| compound | space group | system | theory | remark | bond distance r_Zr–N (bond with the largest elongation, shear strain 21%) [Å] | bond distance r_Zr–N (bond with the largest elongation, shear strain 22.8%) [Å] | bond distance r_Zr–N (bond with the largest elongation, shear strain 24.5%) [Å] | bond distance r_Zr–N (bond with the largest elongation, shear strain 26.2%) [Å] | bond distance r_Zr–N (bond with the largest elongation, shear strain 28%) [Å] |
|---|---|---|---|---|---|---|---|---|---|
| cubic ZrN | Fm-3m | sheared along [-1-12] on (111), cell otherwise free to relax | r2SCAN | past the first instability in r2SCAN | 2.521 | 2.549 | 2.576 | 2.606 | 2.638 |